PBEsol predicts that NbMnCoTl (F-43m) (remark: not the ground state) has a heat of formation of 0.29 eV/atom.

SevenNet-l3i5 (machine-learned potential) predicts that Cu3Au-type PdAu3 has an isotropic shear modulus μ (Hill approximation) of 27.56 GPa, an aggregate Young's modulus Y (VRH) of 77.99 GPa, an elastic modulus C11 of 174.7 GPa, an elastic modulus C12 of 141.5 GPa, an elastic modulus C44 of 38.69 GPa and a ν_VRH of 0.415.

PBEsol gives rhombohedral NaCuClI (R3m, no. 160) (at 2 gigapascals) a calculated lowest direct band-gap energy E_dir of 1.707 eV.

rev-vdW-DF2 predicts that tetragonal ordered Cd0.5Mg0.5SnO2 (P4mm, no. 99) has a heat of formation of -1.46 eV/atom.

MACE-MPA-0 (machine-learned potential) gives trigonal YLaAl2O6 (P-3m1, no. 164) an isotropic shear modulus μ (Hill approximation) of 35.49 GPa, an aggregate Young's modulus Y (VRH) of 98.60 GPa, an elastic modulus C11 of 149.7 GPa, an elastic modulus C12 of 137.6 GPa, an elastic modulus C13 of 133.7 GPa and an elastic modulus C33 of 268.8 GPa.

HSE06@PBE gives monoclinic SnGe2O6 (C2, no. 5) (+2.4% biaxial (001) strain at constant perpendicular cell length) a calculated lowest direct band-gap energy E_dir of 4.575 eV.

PET-OMat-S (machine-learned potential) gives monoclinic ordered CoNiSi0.5Ge0.5 (Pm, no. 6) a volume of 11.3 A^3/atom.

LDA gives vacancy-ordered double perovskite Rb2SnBr6 (Fm-3m) (+1.5% biaxial strain in the (110) plane) a total energy per atom referenced to zero strain of 2.064 meV per atom and an average in-plane stress (tensile positive) of 0.705 GPa.